First-principles data

We ran r2SCAN on Pd$_2$CsAs$_2$ [I4/mmm] and found that its cell volume per atom is 26 Å3/atom.